First-principles data

We ran BLYP on a (11$\bar{2}$0) slab of NbBiLi$_{2}$O$_{6}$ [R$\bar{3}$] (10.5-Å-thick slab) and found that its CBM depth below vacuum is 6.14 eV.